DFT-HSE06 run on H interstitial near the interface of SiO2 on the (0001) and (000-1) faces of 4H-SiC, model 3, 2.4 Å into the amorphous SiO2 from interface 2, the C face, (000-1), of 4H-SiC against SiO2, bonded to 1 O at charge +1, bonded to 1 O at charge -1 (remark: one site in one model; its depth differs with its charge) finished: net spin moment, q = +1 = 0.00 Bohr magnetons, H–O bond length, the shortest bond of the H atom, in charge state +1 = 0.986 Å, IAO atomic charge of H for the defect in charge state +1 = 0.42 e
HSE06-D3(BJ) on r²SCAN+rVV10 geometries run on one Cl atom on free-standing monolayer 1H-WSe2 with one Se vacancy in the upper face, where it lands from below finished: total spin magnetic moment = 1 Bohr magnetons, theoretical band gap at Γ for a periodic sheet of 80 atoms = 0.93 eV
DFT-HSE06 run on interstitial carbon near the 4H-SiC(0001)/Al2O3 interface, 3.1 Å from interface 1 on the amorphous Al2O3 side, Si face (0001) of 4H-SiC, q = +2: 1 Al + 2 O bonds, q = -4: 4 Al bonds (remark: one site in one model; its depth differs with its charge) finished: net spin moment, q = +2 = 0.00 Bohr magnetons, C–O bond length, the shortest bond of the C atom, in charge state +2 = 1.277 Å, IAO atomic charge of C for the defect in charge state +2 = 0.30 e
HSE06+D3(BJ) run on S vacancy with added Cl near the interface of amorphous HfO2 on monolayer WS2, 1.5 Å from interface 1 in monolayer WS2 (remark: one site in one model; its depth differs with its charge) finished: net spin moment, q = -2 = 1 Bohr magnetons, Cl–Hf bond length, the shortest bond of the Cl atom, in charge state -2 = 2.510 Å, IAO atomic charge of Cl for the defect in charge state -2 = -0.48 e, peak single-atom spin from Hirshfeld population analysis, on W, in the -2 charge state = 0.45 Bohr magnetons
DFT-HSE06 run on (V_As + Cl) near the interface of cation-terminated In0.5Ga0.5As(001) with overlying Al2O3, 2.0 Å into the In0.5Ga0.5As from interface 1, its upper cation-terminated (001) face against Al2O3 (remark: one site in one model) finished: net spin moment, q = 0 = 0.00 Bohr magnetons, Cl–Ga bond length, the shortest bond of the Cl atom, in charge state 0 = 2.350 Å, IAO atomic charge of Cl for the defect in charge state 0 = -0.25 e
DFT-HSE06 run on H_i point defect near the interface of a-Y2O3 on a-SiO2, on the a-Y2O3 side, 3.7 Å from interface 1, bonds: 1 O at charge +1, 3 Y at charge -1 (remark: one site in one model; its depth differs with its charge) finished: net spin moment, q = -1 = 0.00 Bohr magnetons, H–Y bond length, the shortest bond of the H atom, in charge state -1 = 2.235 Å, IAO atomic charge of H for the defect in charge state -1 = -0.33 e
DFT-HSE06 run on substitutional Zn on an Al site near the amorphous Al2O3/amorphous InGa3Zn2O8 interface, z = 0.2 Å into a-InGa3Zn2O8 (z = 0 at interface 1), bonding neighbors: 5 O (remark: one site in one model) finished: net spin moment, q = 0 = 1 Bohr magnetons, Zn–O bond length, the shortest bond of the Zn atom, in charge state 0 = 1.874 Å, IAO atomic charge of Zn for the defect in charge state 0 = 1.55 e, peak single-atom spin from Hirshfeld population analysis, on O, in the 0 charge state = 0.52 Bohr magnetons
DFT-HSE06 run on O-site N with added H close to the a-HfO2/a-In3GaZn2O8 interface, 2.6 Å into the a-In3GaZn2O8 from interface 1 (remark: one site in one model; the passivant doesn't stay bonded at the defect) finished: net spin moment, q = +1 = 1 Bohr magnetons, peak single-atom spin from Hirshfeld population analysis, on N, in the +1 charge state = 0.76 Bohr magnetons
DFT-HSE06 run on interstitial H near the interface of HfO2/SiO2 on Si0.5Ge0.5(001) strained to Si, 1.3 Å into the amorphous SiO2 from interface 1, the upper (001) face of Si0.5Ge0.5 against SiO2, bonded to 1 Si at charge +1, bonded to 1 Si at charge -1 (remark: one site in one model; its rebonding leaves an atom further out short of a bond) finished: net spin moment, q = +1 = 0.00 Bohr magnetons, H–Si bond length, the shortest bond of the H atom, in charge state +1 = 1.472 Å, IAO atomic charge of H for the defect in charge state +1 = -0.14 e
DFT-HSE06 run on an adatom of Br on free-standing monolayer 2H-MoTe2 (remark: such sites, shapes and spins missed their lab check) finished: N_↑ − N_↓ (q = +1) = 0.0 Bohr magnetons, nearest-neighbour Br–Te distance in charge state +1 = 2.52 Å, Δz of Br above the outermost atomic plane (q = +1) = 2.19 Å, net Bader charge of Br in the +1 charge state = -0.35 e, N_↑ − N_↓ (q = 0) = 1 Bohr magnetons, nearest-neighbour Br–Te distance in charge state 0 = 2.83 Å
DFT-HSE06 run on interstitial O near the interface of monoclinic HfO2(001) on amorphous SiO2, 5.1 Å into the monoclinic HfO2 from interface 2, bonded to 3 Hf + 1 O at charge +2, bonded to 3 Hf at charge -2 (remark: one site in one model) finished: net spin moment, q = +1 = 1 Bohr magnetons, nearest-neighbor distance of the O atom, to O, charge state +1 = 1.343 Å, IAO atomic charge of O for the defect in charge state +1 = -0.12 e, peak single-atom spin from Hirshfeld population analysis, on O, in the +1 charge state = 0.53 Bohr magnetons
DFT-HSE06 run on O_i point defect near the interface of a-HfO2 on a-In2O3, interface 1, 2.4 Å into a-HfO2, bonds to 1 Hf + 2 O (q = +2) and to 2 Hf + 2 In (q = -2) (remark: one site in one model; the defect moves or rebonds away from this site) finished: net spin moment, q = -2 = 0.00 Bohr magnetons, O–In bond length, the shortest bond of the O atom, in charge state -2 = 2.094 Å, IAO atomic charge of O for the defect in charge state -2 = -0.82 e